CCSD(T)//ωB97X-D3(BJ) predicts that the polar dissociation of an isolated InF$_{2}$ molecule to InF⁺ and F⁻ by electron impact (remark: not checked against measurements) has a thermochemical threshold E$_{th}$(0 K) of 9.23 eV.
PBE0-D3(BJ)//ωB97X-D3(BJ) predicts that the gas-phase dissociative ionization e⁻ + GaMe(CF3) → Ga(CF3) + CH3⁺ + 2 e⁻ (remark: not checked against measurements) has a thermochemical threshold E$_{th}$(0 K) of 11.36 eV.
B2GP-PLYP-D3(BJ)//ωB97X-D3(BJ) predicts that the gas-phase dissociative ionization e⁻ + TaCl3(OEt) → TaCl2(OEt)⁺ + Cl + 2 e⁻ (remark: not checked against measurements) has a thermochemical threshold E$_{th}$(0 K) of 11.01 eV.
PBE0-D3(BJ)//ωB97X-D3(BJ) gives the gas-phase ion-pair formation e⁻ + SiMeBr2 → SiMeBr⁺ + Br⁻ + e⁻ (remark: not checked against measurements) a thermochemical threshold E$_{th}$(0 K) of 7.90 eV.
B2GP-PLYP-D3(BJ)//ωB97X-D3(BJ) gives the gas-phase dissociative ionization e⁻ + ZrCp → Zr⁺ + Cp + 2 e⁻ (remark: not checked against measurements; a ground state's spin is unsure; an atom's spin-orbit lowering may be too small) a thermochemical threshold E$_{th}$(0 K) of 10.61 eV.
r2SCAN-D4//ωB97X-D3(BJ) gives the gas-phase dissociative ionization e⁻ + SiMeBr → SiBr⁺ + CH3 + 2 e⁻ (remark: not checked against measurements) a thermochemical threshold E$_{th}$(0 K) of 10.27 eV.
PBE0-D3(BJ)//ωB97X-D3(BJ) predicts that dissociative electron capture by gaseous AsOF$_{2}$ to give AsF$_{2}$ + O⁻ (remark: not checked against measurements) has a thermochemical threshold E$_{th}$(0 K) of 1.99 eV.
CCSD(T)//ωB97X-D3(BJ) predicts that the gas-phase ion-pair formation e⁻ + CH2FCH=CH2 → allyl⁺ + F⁻ + e⁻ (parent molecule: 3-fluoropropene, allyl: allyl radical) (remark: not checked against measurements) has a thermochemical threshold E$_{th}$(0 K) of 8.89 eV.
r2SCAN-D4//ωB97X-D3(BJ) predicts that the gas-phase dissociative electron attachment e⁻ + EtPO3H2 → CH2P(O)(OH)2 + CH3⁻ (parent molecule: ethylphosphonic acid) (remark: not checked against measurements) has a thermochemical threshold E$_{th}$(0 K) of 3.61 eV.
B2GP-PLYP-D3(BJ)//ωB97X-D3(BJ) gives the gas-phase dissociative ionization e⁻ + ZnMeCl → ZnCl⁺ + CH3 + 2 e⁻ (remark: not checked against measurements) a thermochemical threshold E$_{th}$(0 K) of 12.05 eV.
ωB97M-V//ωB97X-D3(BJ) gives the polar dissociation of an isolated SnHBr$_{3}$ molecule to SnHBr$_{2}$⁺ and Br⁻ by electron impact (remark: not checked against measurements) a thermochemical threshold E$_{th}$(0 K) of 7.81 eV.
r2SCAN-D4//ωB97X-D3(BJ) gives the gas-phase DI channel e⁻ + SbH$_{2}$Cl → 2e⁻ + SbH$_{2}$⁺ + Cl (remark: not checked against measurements) a thermochemical threshold E$_{th}$(0 K) of 12.07 eV.
r2SCAN-D4//ωB97X-D3(BJ) gives the Cl-loss channel forming BCl(NCO)⁻ in DEA to gaseous BCl$_{2}$(NCO) (remark: not checked against measurements) a thermochemical threshold E$_{th}$(0 K) of 3.90 eV.
CCSD(T)//ωB97X-D3(BJ) predicts that the formation of the RhCl2⁺/H⁻ ion pair in electron collisions with free RhHCl2 molecules (remark: not checked against measurements; a ground state's spin is unsure) has a thermochemical threshold E$_{th}$(0 K) of 11.78 eV.
PBE0-D3(BJ)//ωB97X-D3(BJ) predicts that e + As(OH)$_{2}$ → OH + As(OH)+ + 2e (dissociative ionization, gas phase) (remark: not checked against measurements) has a thermochemical threshold E$_{th}$(0 K) of 11.94 eV.
PBE0-D3(BJ)//ωB97X-D3(BJ) predicts that the F-loss channel forming Ir(CO)⁻ in DEA to gaseous IrF(CO) (remark: not checked against measurements; includes a large, rough spin-orbit shift) has a thermochemical threshold E$_{th}$(0 K) of 3.00 eV.
CCSD(T)//ωB97X-D3(BJ) gives the gas-phase dissociative electron attachment e⁻ + SiCpH2 → SiCpH⁻ (rearranged) + H (remark: not checked against measurements) a thermochemical threshold E$_{th}$(0 K) of 1.66 eV.
r2SCAN-D4//ωB97X-D3(BJ) predicts that the gas-phase dissociative ionization e⁻ + ZnCl(NH2) → Zn(NH2)⁺ + Cl + 2 e⁻ (remark: not checked against measurements) has a thermochemical threshold E$_{th}$(0 K) of 12.70 eV.
ωB97M-V//ωB97X-D3(BJ) gives the O-loss channel forming GeI⁻ in DEA to gaseous GeOI (remark: not checked against measurements) a thermochemical threshold E$_{th}$(0 K) of 2.59 eV.
ωB97M-V//ωB97X-D3(BJ) gives the gas-phase dissociative electron attachment e⁻ + Ti(OtBu)3 → Ti(OtBu)2⁻ + OtBu (remark: not checked against measurements) a thermochemical threshold E$_{th}$(0 K) of 4.03 eV.
ωB97M-V//ωB97X-D3(BJ) predicts that the gas-phase electron collision with CH$_{2}$FCH=CH$_{2}$ that yields a singly charged atomic hydrogen cation, neutral CHFCHCH$_{2}$ and 2 free electrons (parent molecule: 3-fluoropropene) has a thermochemical threshold E$_{th}$(0 K) of 16.98 eV.
PBE0-D3(BJ)//ωB97X-D3(BJ) gives the gas-phase dissociative ionization e⁻ + HfCl(NH2) → Hf(NH2) + Cl⁺ + 2 e⁻ (remark: not checked against measurements; the spin-orbit correction may lower a closed shell slightly too much) a thermochemical threshold E$_{th}$(0 K) of 18.17 eV.
B2GP-PLYP-D3(BJ)//ωB97X-D3(BJ) predicts that the gas-phase dissociative electron attachment e⁻ + CF3OCH3 → CH3OCF2⁻ (rearranged) + F (parent molecule: methyl trifluoromethyl ether) (remark: not checked against measurements) has a thermochemical threshold E$_{th}$(0 K) of 1.46 eV.
ωB97M-V//ωB97X-D3(BJ) gives the gas-phase ion-pair formation e⁻ + Ru(CO)2(NH3) → Ru(CO)(NH3)⁻ + CO⁺ + e⁻ (remark: not checked against measurements) a thermochemical threshold E$_{th}$(0 K) of 15.34 eV.